First-principles data

BaDy2NiO5 (space group #62) by r2SCAN+U (remark: 4f moments left out) -> magnetic moment per atom 0.00 μ_B/atom
Co2InSe3 (space group I-4m2) by r2SCAN meta-GGA -> magnetic moment per atom 0.00 μ_B/atom